According to OFR2, tetragonal Cd3LaMgSr3 [I4/mmm] (remark: doubtful: it includes the strain energy of another functional's geometry) has an energy of mixing from Sr3Mg4La and Sr3Cd4La in the P4/mmm structure of 2.148 meV/atom.